Relaxed structures from a DFT study of H2O adsorbed on Ir(211) precovered with 14.6 F per nm²

They can include metastable forms and reference structures, such as a clean host or a free molecule. Learned potentials proposed many of the starting structures, and made any amorphous part.

A slab (F16H2Ir72O), relaxed in rev-vdW-DF2 with the first 36 atoms held:
91
Lattice="10.5678 0 0 -2.1136 10.3543 0 0 0 22.5" pbc="T T F"
Ir 9.511 0.863 6
Ir 7.397 2.589 6
Ir 5.284 4.314 6
Ir 3.17 6.04 6
Ir 1.057 7.766 6
Ir -1.057 9.492 6
Ir 3.523 0 6.788
Ir 1.409 1.726 6.788
Ir -0.705 3.451 6.788
Ir 7.75 5.177 6.788
Ir 5.636 6.903 6.788
Ir 3.523 8.629 6.788
Ir 5.988 0.863 7.575
Ir 3.875 2.589 7.575
Ir 1.761 4.314 7.575
Ir -0.352 6.04 7.575
Ir 8.102 7.766 7.575
Ir 5.988 9.492 7.575
Ir 0 0 8.363
Ir 8.454 1.726 8.363
Ir 6.341 3.451 8.363
Ir 4.227 5.177 8.363
Ir 2.114 6.903 8.363
Ir 0 8.629 8.363
Ir 2.466 0.863 9.151
Ir 0.352 2.589 9.151
Ir 8.806 4.314 9.151
Ir 6.693 6.04 9.151
Ir 4.579 7.766 9.151
Ir 2.466 9.492 9.151
Ir 7.045 0 9.938
Ir 4.932 1.726 9.938
Ir 2.818 3.451 9.938
Ir 0.705 5.177 9.938
Ir -1.409 6.903 9.938
Ir 7.045 8.629 9.938
Ir 9.497 0.843 10.72
Ir 7.374 2.567 10.728
Ir 5.267 4.292 10.73
Ir 3.148 6.011 10.727
Ir 1.041 7.746 10.724
Ir -1.074 9.467 10.724
Ir 1.409 1.701 11.469
Ir 9.839 3.446 11.466
Ir 7.735 5.169 11.501
Ir 5.626 6.892 11.5
Ir 3.52 8.613 11.492
Ir 1.401 10.337 11.491
Ir 5.991 0.865 12.326
Ir 3.869 2.595 12.342
Ir 1.774 4.333 12.328
Ir -0.345 6.035 12.345
Ir 8.102 7.759 12.334
Ir 5.989 9.492 12.329
Ir 0.037 0.045 13.046
Ir 8.499 1.764 13.041
Ir 6.38 3.494 13.042
Ir 4.264 5.229 13.044
Ir 2.147 6.953 13.04
Ir 0.031 8.667 13.033
Ir 0.361 2.59 13.735
Ir 2.475 0.872 13.799
Ir 8.824 4.312 13.791
Ir 6.699 6.063 13.8
Ir 4.593 7.796 13.797
Ir 2.481 9.511 13.813
Ir 4.859 1.634 14.596
Ir 2.683 3.324 14.611
Ir 0.61 5.017 14.612
Ir 9.065 6.783 14.608
Ir 6.978 8.554 14.607
Ir 4.868 10.278 14.604
F 8.32 1.444 15.113
F 6.116 3.192 15.092
F 3.954 4.901 15.081
F 1.881 6.621 15.144
F -0.234 8.339 15.116
F 8.241 10.147 15.125
F 8.501 3.865 15.639
F 6.337 5.638 15.635
F 4.215 7.383 15.647
F 2.204 0.391 15.713
O 2.093 9.132 15.86
H 1.964 8.16 15.985
H 1.236 9.615 16.067
F 5.918 0.776 16.21
F 3.762 2.458 16.198
F -0.47 5.89 16.206
F 7.995 7.639 16.205
F 5.878 9.358 16.209
F 1.571 4.091 16.25

A slab (F16H2Ir72O), relaxed in rev-vdW-DF2 with the first 36 atoms held:
91
Lattice="10.5678 0 0 -2.1136 10.3543 0 0 0 22.5" pbc="T T F"
Ir 9.511 0.863 6
Ir 7.397 2.589 6
Ir 5.284 4.314 6
Ir 3.17 6.04 6
Ir 1.057 7.766 6
Ir -1.057 9.492 6
Ir 3.523 0 6.788
Ir 1.409 1.726 6.788
Ir -0.705 3.451 6.788
Ir 7.75 5.177 6.788
Ir 5.636 6.903 6.788
Ir 3.523 8.629 6.788
Ir 5.988 0.863 7.575
Ir 3.875 2.589 7.575
Ir 1.761 4.314 7.575
Ir -0.352 6.04 7.575
Ir 8.102 7.766 7.575
Ir 5.988 9.492 7.575
Ir 0 0 8.363
Ir 8.454 1.726 8.363
Ir 6.341 3.451 8.363
Ir 4.227 5.177 8.363
Ir 2.114 6.903 8.363
Ir 0 8.629 8.363
Ir 2.466 0.863 9.151
Ir 0.352 2.589 9.151
Ir 8.806 4.314 9.151
Ir 6.693 6.04 9.151
Ir 4.579 7.766 9.151
Ir 2.466 9.492 9.151
Ir 7.045 0 9.938
Ir 4.932 1.726 9.938
Ir 2.818 3.451 9.938
Ir 0.705 5.177 9.938
Ir -1.409 6.903 9.938
Ir 7.045 8.629 9.938
Ir 9.51 0.841 10.704
Ir 7.376 2.584 10.703
Ir 5.261 4.294 10.729
Ir 3.152 6.019 10.725
Ir 1.043 7.745 10.722
Ir -1.074 9.468 10.726
Ir 1.394 1.714 11.505
Ir 9.841 3.423 11.502
Ir 7.74 5.165 11.502
Ir 5.631 6.893 11.499
Ir 3.514 8.61 11.497
Ir 1.398 10.348 11.486
Ir 6.002 0.869 12.315
Ir 3.869 2.606 12.339
Ir 1.745 4.307 12.342
Ir -0.356 6.025 12.341
Ir 8.118 7.76 12.343
Ir 5.986 9.498 12.317
Ir 0.032 0.043 13.042
Ir 8.439 1.702 13.021
Ir 6.382 3.492 13.036
Ir 2.14 6.941 13.04
Ir 0.056 8.674 13.04
Ir 4.258 5.245 13.051
Ir 2.49 0.881 13.799
Ir 0.325 2.582 13.803
Ir 8.809 4.28 13.8
Ir 6.706 6.063 13.796
Ir 4.599 7.802 13.791
Ir 2.487 9.527 13.801
Ir 7.08 0.044 14.582
Ir 4.892 1.65 14.586
Ir 2.703 3.349 14.619
Ir 0.606 5.057 14.614
Ir 9.076 6.755 14.619
Ir 6.972 8.569 14.595
F 6.081 3.244 15.092
F 3.966 4.926 15.094
F -0.216 8.319 15.111
F 8.309 10.057 15.101
F 1.888 6.651 15.155
F -0.078 2.124 15.628
F 8.447 3.78 15.621
F 6.338 5.654 15.634
F 2.231 0.387 15.703
F 4.24 7.474 15.666
O 2.139 9.177 15.858
H 2.041 8.204 16.006
H 1.269 9.641 16.062
F 6.076 0.869 16.19
F 3.786 2.446 16.19
F 1.62 4.145 16.227
F -0.494 5.865 16.234
F 7.972 7.634 16.185
F 5.961 9.555 16.188

A slab (F16H2Ir72O), relaxed in rev-vdW-DF2 with the first 36 atoms held:
91
Lattice="10.5678 0 0 -2.1136 10.3543 0 0 0 22.5" pbc="T T F"
Ir 9.511 0.863 6
Ir 7.397 2.589 6
Ir 5.284 4.314 6
Ir 3.17 6.04 6
Ir 1.057 7.766 6
Ir -1.057 9.492 6
Ir 3.523 0 6.788
Ir 1.409 1.726 6.788
Ir -0.705 3.451 6.788
Ir 7.75 5.177 6.788
Ir 5.636 6.903 6.788
Ir 3.523 8.629 6.788
Ir 5.988 0.863 7.575
Ir 3.875 2.589 7.575
Ir 1.761 4.314 7.575
Ir -0.352 6.04 7.575
Ir 8.102 7.766 7.575
Ir 5.988 9.492 7.575
Ir 0 0 8.363
Ir 8.454 1.726 8.363
Ir 6.341 3.451 8.363
Ir 4.227 5.177 8.363
Ir 2.114 6.903 8.363
Ir 0 8.629 8.363
Ir 2.466 0.863 9.151
Ir 0.352 2.589 9.151
Ir 8.806 4.314 9.151
Ir 6.693 6.04 9.151
Ir 4.579 7.766 9.151
Ir 2.466 9.492 9.151
Ir 7.045 0 9.938
Ir 4.932 1.726 9.938
Ir 2.818 3.451 9.938
Ir 0.705 5.177 9.938
Ir -1.409 6.903 9.938
Ir 7.045 8.629 9.938
Ir 9.492 0.843 10.726
Ir 7.376 2.561 10.728
Ir 5.266 4.293 10.73
Ir 3.154 6.012 10.727
Ir 1.042 7.745 10.717
Ir -1.078 9.472 10.721
Ir 1.392 1.715 11.492
Ir 9.851 3.443 11.499
Ir 7.744 5.164 11.499
Ir 5.631 6.887 11.501
Ir 3.522 8.601 11.468
Ir 1.388 10.346 11.463
Ir 6.002 0.88 12.326
Ir 3.889 2.587 12.339
Ir 1.763 4.311 12.329
Ir -0.353 6.043 12.332
Ir 8.1 7.765 12.336
Ir 5.983 9.495 12.343
Ir 0.035 0.034 13.033
Ir 8.5 1.774 13.046
Ir 6.384 3.5 13.042
Ir 4.264 5.224 13.042
Ir 2.14 6.953 13.044
Ir 0.031 8.664 13.04
Ir 2.46 9.5 13.732
Ir 2.473 0.864 13.811
Ir 0.375 2.605 13.802
Ir 8.832 4.335 13.797
Ir 6.714 6.055 13.797
Ir 4.571 7.784 13.793
Ir 4.834 1.568 14.609
Ir 2.748 3.355 14.596
Ir 0.641 5.096 14.607
Ir 9.103 6.829 14.614
Ir 6.945 8.515 14.608
Ir 4.793 10.233 14.606
F 8.21 1.432 15.084
F 6.121 3.13 15.075
F 4.008 4.911 15.092
F 1.87 6.701 15.119
F 8.206 10.076 15.118
F -0.126 8.387 15.234
F 8.485 3.892 15.63
F 6.37 5.616 15.633
F 4.2 7.376 15.64
F 0.094 2.131 15.708
O 2.067 0.488 15.865
H -0.284 9.88 15.937
H 1.248 1.035 16.073
F 5.798 0.633 16.249
F 3.778 2.469 16.204
F 1.669 4.204 16.206
F -0.469 5.903 16.212
F 8.008 7.645 16.213
F 5.86 9.342 16.197

A slab (F16H2Ir72O), relaxed in rev-vdW-DF2 with the first 36 atoms held:
91
Lattice="10.5678 0 0 -2.1136 10.3543 0 0 0 22.5" pbc="T T F"
Ir 9.511 0.863 6
Ir 7.397 2.589 6
Ir 5.284 4.314 6
Ir 3.17 6.04 6
Ir 1.057 7.766 6
Ir -1.057 9.492 6
Ir 3.523 0 6.788
Ir 1.409 1.726 6.788
Ir -0.705 3.451 6.788
Ir 7.75 5.177 6.788
Ir 5.636 6.903 6.788
Ir 3.523 8.629 6.788
Ir 5.988 0.863 7.575
Ir 3.875 2.589 7.575
Ir 1.761 4.314 7.575
Ir -0.352 6.04 7.575
Ir 8.102 7.766 7.575
Ir 5.988 9.492 7.575
Ir 0 0 8.363
Ir 8.454 1.726 8.363
Ir 6.341 3.451 8.363
Ir 4.227 5.177 8.363
Ir 2.114 6.903 8.363
Ir 0 8.629 8.363
Ir 2.466 0.863 9.151
Ir 0.352 2.589 9.151
Ir 8.806 4.314 9.151
Ir 6.693 6.04 9.151
Ir 4.579 7.766 9.151
Ir 2.466 9.492 9.151
Ir 7.045 0 9.938
Ir 4.932 1.726 9.938
Ir 2.818 3.451 9.938
Ir 0.705 5.177 9.938
Ir -1.409 6.903 9.938
Ir 7.045 8.629 9.938
Ir 9.499 0.849 10.737
Ir 7.384 2.571 10.74
Ir 5.275 4.299 10.739
Ir 3.176 6.019 10.709
Ir 1.036 7.769 10.709
Ir -1.071 9.479 10.738
Ir 1.396 1.708 11.508
Ir 9.847 3.432 11.511
Ir 7.733 5.162 11.509
Ir 5.624 6.88 11.514
Ir 3.499 8.595 11.498
Ir 1.389 10.339 11.508
Ir 5.973 0.835 12.286
Ir 3.865 2.571 12.288
Ir 1.745 4.311 12.281
Ir -0.353 6.023 12.28
Ir 8.086 7.752 12.291
Ir 5.966 9.464 12.289
Ir 2.097 6.885 13.022
Ir 0.016 0.037 13.099
Ir 8.473 1.746 13.083
Ir 6.376 3.479 13.104
Ir 4.237 5.202 13.089
Ir 0.023 8.643 13.086
Ir 2.5 0.898 13.809
Ir 0.391 2.638 13.8
Ir 8.847 4.361 13.801
Ir 6.719 6.08 13.817
Ir 4.571 7.792 13.816
Ir 2.487 9.495 13.829
Ir 4.89 1.661 14.559
Ir 2.78 3.42 14.562
Ir 0.766 5.249 14.562
Ir 9.139 6.853 14.562
Ir 6.99 8.574 14.566
Ir 4.892 10.299 14.556
F 8.247 1.469 15.164
F 6.133 3.172 15.185
F 4.035 4.923 15.181
F -0.227 8.395 15.182
F 8.229 10.111 15.171
F 6.385 5.656 15.647
F 2.161 0.48 15.651
F 0.055 2.303 15.652
F 8.581 3.959 15.651
F 4.099 7.385 15.689
O 2.171 9.018 15.848
H 2.93 8.41 16.114
F 1.165 5.745 16.329
F 4.621 1.232 16.428
F 2.524 3.126 16.414
F 8.917 6.532 16.413
F 6.751 8.273 16.416
H 2.222 9.864 16.376
F 4.66 10.003 16.429
